First-principles data

BaMg2AgAl (I4mm) / SOGGA / density of states within about 0.2 eV of the Fermi energy: 0.762 states/eV per atom
AlLuLa2S6 (R3) / r²SCAN+SOC / V/N: 23.2 Å³/atom
VNb3Se2 (P4mm) / r²SCAN+D3(BJ) / lattice parameter a: 3.334 Å / c-axis lattice parameter: 9.752 Å / density: 7.469 g/cm3 / mean nearest-neighbour (NN) spacing: 2.668 Å / average distance from V to its 14 nearest neighbors: 2.959 Å
MnNbRb2F6 (Fm-3m) / PBEsol+DMFT / max. long-lived d moment (PM state): 4.925 μB / max. d-shell μ_inst: 4.932 μB
InPd2Zn (Fm-3m) / rVV10 / density of states within about 0.2 eV of the Fermi energy: 0.389 states/eV per atom / mean carrier speed at the Fermi energy: 9.353 10⁵ m/s
ordered Ba0.5Sr0.5C2 (P-1) / optB88-vdW (remark: doubtful) / harmonic mean of the directional hole effective masses: 4.082 m0
BiAl2Ga2Sb3 (C2) / GGA-PBEsol / transverse elastic wave velocity in the polycrystal: 2.287 km s⁻¹ / elastic-constant Debye temperature TD: 244.8 K
GaZnCuSe3 (Cm) / DFT-LDA / heat of formation: -0.52 eV per atom
GaCuGe (F-43m) / HISS (remark: without LO-TO splitting) / highest phonon wavenumber at q = 0 (without LO–TO splitting): 192 cm-1
Ta2Se (P4/nmm) / r²SCAN+D3(BJ) / lowest optical phonon frequency at Γ (imaginary shown as negative): 43.93 cm-1
Ta2Fe2MoNi (C2/m) / r²SCAN / magnetic moment: 0.31 μB/atom
TiCu2Ga (P4/mmm) / HSE (remark: doubtful: it relaxed to a cell whose proportions differ from the given one's by over 8%) / bulk modulus K: 121 GPa
AlCu2Ir (I4/mmm) / GGA-PBEsol / lowest optical phonon frequency at Γ (imaginary shown as negative): 142.1 cm-1
RbCsGe2F6 (Pm) / HSE / heat of formation: -2.54 eV per atom
RbBe2F5 (C2), +4.5% shear strain between [001] and [010] / r²SCAN / E_strained − E_unstrained: 1.556 meV/atom / shear stress: 0.792 GPa
VZn2AcN4 (I-42m), -1% uniaxial strain along [001] / GGA-PBEsol / total (electronic + ionic) dielectric constant: 22.8